DFT results

Q: What does GGA-PBEsol give for the (110) surface of rock-salt LaSb [Fm-3m] (6.8 Å film)?
A: The density of states within about 0.2 eV of the Fermi level is 0.562 states/eV per atom.

Task: estimate the GGA-PBEsol result for the SnGe (10-10) surface [P63/mmc] (10.1 Å thin film).
Answer: density of states within about 0.2 eV of the Fermi level 0.435 states/eV per atom

Task: estimate the DFT-LDA result for the β-Sn-type InSb (100) surface (11.6 Å thin film).
Answer: density of states within about 0.2 eV of the Fermi level 0.487 states/eV per atom

Q: What does DFT-LDA give for a 2D slab of HfTiS2Se2 [P2/m] (3 monolayers)?
A: The density of states within about 0.2 eV of the Fermi level is 0.129 states/eV per atom.

Q: What does DFT-LDA give for the (110) surface of MnCo [Pm-3m] (9.9 Å film)?
A: The density of states within about 0.2 eV of the Fermi level is 1.304 states/eV per atom, the spin polarisation near the Fermi level is 36.84 % and the largest spin moment on one atom is 2.897 μB.

Task: estimate the GGA-PBE result for WMo3 [R-3m].
Answer: density of states within about 0.2 eV of the Fermi level 0.583 states/eV per atom and mean Fermi velocity 7.391 10⁵ m/s

Q: What does PW91 give for the (100) surface of PdPtGeSi [Pmn21] (7.1 Å film)?
A: The density of states within about 0.2 eV of the Fermi level is 0.391 states/eV per atom.

Task: estimate the GGA-PBEsol result for a (001)-oriented film of Pd (thickness: approx. 10 Å).
Answer: density of states within about 0.2 eV of the Fermi level 2.195 states/eV per atom

Q: What does DFT-LDA give for the (001) surface of C54 TiSi2 [Fddd] (10.6 Å film)?
A: The density of states within about 0.2 eV of the Fermi level is 0.569 states/eV per atom.

Q: What does BLYP give for the Pd2SiGe (010) surface [Pmc21] (12.3 Å thin film)?
A: The density of states within about 0.2 eV of the Fermi level is 0.412 states/eV per atom.

Task: estimate the r²SCAN result for the HfTi3N4 (010) surface [C2/m] (4.6 Å thin film).
Answer: density of states within about 0.2 eV of the Fermi level 0.568 states/eV per atom

Q: What does PBE+D3 give for the (110) surface of SrZn2Ag [P4/mmm] (9.7 Å film)?
A: The density of states within about 0.2 eV of the Fermi level is 0.558 states/eV per atom.